Simulation summary

formula & method & grain boundary formation energy [J/m^2] & GB embrittlement potency [eV per solute] & segregation energy E_seg of the most weakly bound solute atom [eV] & grain boundary expansion [angstrom] \\
\hline
Pd Σ5(210) with Y & VASP (PBEsol) & 0.678 & -0.382 & -0.788 & 0.898 \\